Computed values

compound	case	method	remark	ZPE(TS) − ZPE(initial state), H isotope [eV]	ZPE correction to the forward barrier (D) [eV]	ΔE_ZPE,rev (H) [eV]	ΔZPE of the reverse barrier with deuterium [eV]	ΔZPE of reaction for H [eV]	zero-point energy correction to the reaction energy, with deuterium [eV]
single oxygen vacancy near the interface between (100)-oriented orthorhombic HfO₂ and the amorphous Al₂O₃ beneath it	0.7 Å into the amorphous Al2O3 from interface 1, total charge +1, reaction: H in the O vacancy → the vacancy + H on a nearby anion	r2SCAN meta-GGA	one path at one site in one model; an end point may not be fully relaxed; the path dips below its end; the products have a lower arrangement; only H's modes are counted, with one too many at the saddle; not checked against measurements	0.078	0.055	0.014	0.010	0.063	0.045
threefold-coordinated In atom (two P neighbors, one O neighbor, one dangling bond) near the Al₂O₃/In-terminated InP(001) interface	0.5 Å into the InP from interface 1, the upper cation-terminated (001) face of InP against Al2O3, total charge 0, reaction: In• + HCl → In-Cl + H	r2SCAN meta-GGA	one path at one site in one model; the released atom ends up bonded, not free; a higher saddle may be missing; only H's modes are counted; not checked against measurements	-0.041	-0.029	-0.070	-0.050	0.029	0.021
a Ge dangling bond (backed by three Ge) near the interface of Al2O3 on Ge(001)	0.7 Å into the Ge from interface 1, the upper (001) face of Ge against Al2O3, total charge 0, reaction: among the atoms of Ge-H + HF, a step that breaks Ge-F, Ge-H, Ge-O, Al-O, O-Al and O-H and forms Ge-O, Ge-O, Ge-F, Al-O, Al-O, Al-F and H-H	r2SCAN meta-GGA	one path at one site in one model; a more direct path may be much lower; an end point may not be fully relaxed; may include a change elsewhere in the stack; more than one step, with one saddle converged; the path dips below its start; only H's modes are counted; not checked against measurements	-0.081	-0.057	0.028	0.020	-0.109	-0.077
near-interface Si dangling bond backbonded to 2 Si + 1 O, SiO₂ on Si(001), model 3	0.7 Å into the Si from interface 2, total charge -1, reaction: Si-H + H in a bond of the channel → bare Si + H2	r2SCAN meta-GGA	one path at one site in one model; the bonds that change differ from those named; more than one step, with one saddle converged; the products have a lower arrangement; only H's modes are counted; the same calculation in HSE06 missed its lab check	-0.139	-0.098	-0.099	-0.070	-0.040	-0.028
an O vacancy near the interface of SiO2 on Si0.5Ge0.5(001) strained to Si	2.0 Å into the amorphous SiO2 from interface 1, total charge 0, reaction: Si-Si + H2 → Si-H + H-Si	r2SCAN meta-GGA	one path at one site in one model; may include a change elsewhere in the stack; only H's modes are counted; not checked against measurements	-0.021	-0.015	-0.104	-0.074	0.084	0.059
a Si dangling bond (backed by one Ge, one O and one Si) near the interface of HfO2/SiO2 on Si0.5Ge0.5(001) strained to Si	0.4 Å into the Si0.5Ge0.5 from interface 4, the lower (001) face of Si0.5Ge0.5 against SiO2, total charge 0, reaction: Si-H + HF → Si-F + H2	r2SCAN meta-GGA	one path at one site in one model; only H's modes are counted; not checked against measurements	-0.140	-0.099	-0.019	-0.013	-0.122	-0.086